{"formula": "TiNbCSi", "sg": "R3m", "xc": "PBEsol", "atomic volume [Å³ per atom]": 13.3}
{"formula": "Cd4S2SeTe", "sg": "P3m1", "xc": "LDA", "C44 [GPa]": 13.17, "isotropic Poisson ratio (VRH)": 0.372, "isotropic aggregate VP [km s⁻¹]": 3.740, "isotropic aggregate VS [km s⁻¹]": 1.689, "Debye characteristic temperature from elastic data [K]": 188.2}
{"formula": "Bi2Sn3Se3Te3", "sg": "C2/m", "case": "under biaxial strain of +2% in the (010) plane", "xc": "r2SCAN", "longest Sn–neighbour distance in the first coordination sphere [Å]": 3.249, "εzz (z normal to the (010) plane) [%]": -0.504}
{"formula": "LiBrF6", "sg": "R-3m", "xc": "r2SCAN", "formation enthalpy [eV atom⁻¹]": -1.45}
{"formula": "Zr4CN", "sg": "I-4m2", "xc": "MACE-MPA-0 (machine-learned potential)", "Hill-averaged shear modulus GH [GPa]": 73.75, "polycrystalline Young's modulus (Hill) [GPa]": 188.8, "C11 [GPa]": 257.5, "C12 [GPa]": 97.79, "C13 [GPa]": 102.1, "C33 [GPa]": 184.0}
{"formula": "21H-SiC", "case": "under biaxial strain of +3% in the (0001) plane", "xc": "r2SCAN", "ε(0)": 10.2, "measured": "unstrained SiC (phase not stated, 6-layer polytype): static permittivity 9.7 (given for both 3C and 6H polytypes)"}
{"formula": "Li2CsBr3", "sg": "P-4m2", "xc": "SevenNet-0 (machine-learned potential)", "frequency of the lowest Γ-point optical mode (negative values denote imaginary frequencies) [cm-1]": 42.73}
{"formula": "Sn7C2Si5", "sg": "R3m", "xc": "BEEF-vdW", "remark": "doubtful: it includes the strain energy of another functional's geometry", "formation enthalpy [eV atom⁻¹]": 0.48}